formula; theory; remark; result
Re(0001)/MgF2(100) stack; r2SCAN+rVV10; this method failed a lab check: a work of adhesion's change between two substrates; "work of separation 0.480 J/m²; work of adhesion (at most twice the metal's surface energy) 0.481 J/m²; contact angle 148 degrees"
B in the Al matrix (T = 600 K); DFT-r2SCAN; -; "free energy of segregation to grain boundaries -0.772 eV; segregation energy at the deepest site -1.06 eV; volume added per dissolved atom 10.8 Å³"
Cmcm ZrSi2(001)/R-3c PrAlO3(10-14) contact; r2SCAN+rVV10 with HSE06 band edges; "this method failed a lab check: a barrier's change between two metals on one substrate; 4f levels left out"; "electron barrier 1.31 eV; hole barrier 4.13 eV"
Pa-3 CuS2(110)/Ia-3 Sc2O3(110) contact; r2SCAN+rVV10 with HSE06 band edges; this method failed a lab check: a barrier's change between two metals on one substrate; "electron barrier 3.19 eV; hole barrier 2.50 eV"
HfS2 on ZrSSe; r2SCAN+rVV10 with HSE06 band edges; this method failed a lab check: barrier for holes; hole barrier from the lower sheet into the upper 0.548 eV
R-3m LiCoO2(0001) on P3221 SiO2(10-11), fit 3; r2SCAN+rVV10; -; shortest distance across 1.83 Å
I4/mcm TlInSe2(100) covered by Pnma SnSe(100); r2SCAN+rVV10 with HSE06 band edges; -; "valence offset (film less substrate) 0.884 eV; conduction offset (film less substrate) 0.918 eV"
Fd-3m MgIn2S4(100) deposited on P-31m BaSb2O6(10-12); r2SCAN+rVV10; -; "work of separation 1.12 J/m²; shortest distance across 1.98 Å; interface dipole 1.91 eV"